First-principles data

r2SCAN meta-GGA gives the point defect H<sub>i</sub> in Bi<sub>2</sub>Pd<sub>4</sub>Sr in #136 a binding energy of a single interstitial H atom of 0.10 eV, a volume occupied by a single inserted H atom of 4.2 Å³ and a change in the cell's net magnetic moment due to a single hydrogen interstitial of 0.00 μ_B.
r2SCAN+rVV10 predicts that a (0001)-oriented AlHSiSr surface in #156 (remark: may be polar) has an E<sub>surf</sub> of 0.93 J/m².
r2SCAN meta-GGA predicts that Ag<sub>2</sub>O<sub>8</sub>Sr<sub>5</sub> in #139 has a shear modulus G of 40 GPa and an E of 106 GPa.
r2SCAN meta-GGA gives BaInO<sub>6</sub>SbSr in #216 a calculated density of 6.66 g/cm3, an energy relative to competing phases of 25 meV per atom and a cohesive energy of 4.95 eV atom⁻¹.
r2SCAN meta-GGA predicts that the (110) surface of LaHo2Si4 in Immm has a workfunction of 3.60 eV.
r2SCAN+rVV10 gives Ag<sub>2</sub>GeSrTe<sub>4</sub> in #23 a heat of formation of -0.53 eV atom⁻¹.
HSEsol gives B<sub>3</sub>LiN<sub>6</sub>Sr<sub>4</sub> in #229 a net magnetization of 0.00 μ_B/atom.
HSE06 hybrid DFT gives InNbO<sub>3</sub> in #109 (nonmagnetic calculation) a calculated direct band gap of 0.98 eV and a calculated density of 5.68 g/cm3.
r2SCAN meta-GGA predicts that Sr16Sc15SbO40 in Cm has a net magnetization of 0.00 μ_B/atom.
the study of doping limits (r2SCAN+rVV10, against HSE06's band edges) predicts that BeSiP2 in I-42d has a Fermi-level limit for hole doping, measured upward from the top of the valence band of -0.01 eV and an n-type pinning energy below the CBM of -0.37 eV.
r2SCAN+DMFT at 600 K with a fixed double counting predicts that B2 MnRh (double counting: fixed, kelvin: 600) has a DMFT magnetic-ion character of the band-edge states (lesser of the two edge values, 0 if there is no gap or a broad band defines it) of 0.00 %.
r2SCAN meta-GGA gives Ge<sub>3</sub>RhSm<sub>2</sub> in #194 a volume of 21.0 A^3/atom.
r2SCAN meta-GGA gives C5A3 (C5A3) a bulk modulus of 112 GPa.
r2SCAN meta-GGA predicts that a neutral N vacancy in Al8C3N4 in R-3m (N-rich) has a defect formation enthalpy ΔH<sub>f</sub> of 4.40 eV.
r2SCAN+rVV10 predicts that GeIrU in #62 has a net magnetization of 0.00 μ_B/atom.
the study of a defect (r2SCAN, against HSE06's band edges) predicts that P on S's site in AgInS2 in Pna21 has an E<sub>form</sub> (mid-gap Fermi level, growth conditions favoring the defect) of 1.16 eV.
r2SCAN+rVV10 predicts that a (12-30)-oriented CsMo<sub>3</sub>Te<sub>3</sub> surface in #176 has an E<sub>surf</sub> of 0.32 J/m².
HSE06 with spin-orbit coupling where it matters, averaged at 300 K, over all directions gives CuPt-ordered GaInP<sub>2</sub> in #160 an average effective mass of holes with the HSE06 hybrid functional of 0.47 m_e.
r2SCAN+rVV10 gives the point defect V<sub>Cl</sub><sup>×</sup> in thallium tetrachloroaurate (TlAuCl<sub>4</sub>) in #15 a change in total cell magnetization due to one vacancy of 1 μ_B.
r2SCAN meta-GGA predicts that a (01-12)-oriented AuPt surface in #166 has a r²SCAN adsorption energy E<sub>ads</sub> of molecularly adsorbed N<sub>2</sub> of -0.36 eV.
HSE06 hybrid DFT gives scheelite-type KTcO4 in I41/a a calculated direct band gap of 4.76 eV.
r2SCAN meta-GGA gives Au<sub>3</sub>BaSi in #107 a heat of formation of -0.58 eV atom⁻¹.
the RPA on formation and cohesion (on r2SCAN's orbitals) gives alpha′-CoFe (remark: from ferromagnetic hcp Co) a RPA formation energy of -0.11 eV atom⁻¹.
PBEsol with ACBN0's U's gives Cl<sub>8</sub>Li<sub>6</sub>Mn in #225 an average p-shell U value of the most electronegative anion from the ACBN0 functional of 6.9 eV.